DFT results

We ran harmonic transition-state theory on optB88-vdW//rev-vdW-DF2 on the reaction RhCp(CO)2* + O* → RhCp(CO)* + CO2* on Rh(111) (remark: the same calculation in rev-vdW-DF2 missed its lab check on barriers; a lower path, on which other bonds change too, may exist) and found that its log10 of the forward rate constant in s⁻¹ at 200 °C, per site at unit coverages is -1.1, its log10 of the forward rate constant in s⁻¹ at 300 °C, per site at unit coverages is 1.3, its log10 of the forward rate constant in s⁻¹ at 400 °C, per site at unit coverages is 3.0 and its common logarithm of the rate constant of the back reaction in s⁻¹ per site, at 300 °C and unit coverages is 3.0.

We ran r2SCAN+rVV10 on an SnS-type monolayer of SnTe (at -2% strain along the zigzag axis with the other axis held, uniform polarization reversal at fixed lattice, at the transition state) (remark: not checked against measurements) and found that its minimum bond length d(Sn–Te) for Sn in 5-fold coordination is 2.89 Å and its max d(Sn-Te) for CN(Sn) = 5 is 3.19 Å.